Within RPBE, ordered Ta0.5Nb0.5C in P-6, #174 (at 7.5 GPa) is found to have a calculated VBM–CBM gap of 0.00 eV.
ordered Sn0.5Ge0.25Si0.25O2 in Cmm2, #35 (+1.5% biaxial strain in the (010) plane) was studied in SCAN, where its calculated VBM–CBM gap equals 1.39 eV.
Within hybrid DFT (HSE06), AlBP2 in P-4m2 is found to have a calculated VBM–CBM gap of 1.33 eV.
Ni2Ti2N3F3 in R3, #146 was studied in DFT (PBE), where its calculated VBM–CBM gap equals 0.27 eV.
Within DFT (r2SCAN), the Li-Au compound LiAu2 in P6/mmm, #191 is found to have a calculated VBM–CBM gap of 0.00 eV.
ordered Sc0.75Al0.25N in Pm-3m, #221 was studied in hybrid DFT (HSE06), where its calculated VBM–CBM gap equals 1.47 eV.
Within DFT (PBEsol), the gadolinium boride GdB12 in Fm-3m, #225 (+1% uniaxial strain along [110]) is found to have a calculated VBM–CBM gap of 0.00 eV.
the indium copper oxide InCu7O4 in P2/m, #10 (+1.5% biaxial strain in the (100) plane) was studied in PBE0, where its calculated VBM–CBM gap equals 1.53 eV.